Simulation summary

At the r²SCAN+rVV10 level, ordered Hf0.2Ti0.8Te2 [C2/m] shows a net moment of 0.00 μB/atom.

At the r2SCAN level, Bi8Ni8TiPr7 [F-43m] (remark: 4f moments left out) shows a net moment of 0.00 μB/atom.